DFT results

Compound & Symmetry & Method & Formation energy referenced to the P42/mmc phases of PdO and PdSe [meV/atom] \\
\hline
Pd₂SeO & Fmmm, No. 69 & GGA-PBEsol & 174.8 \\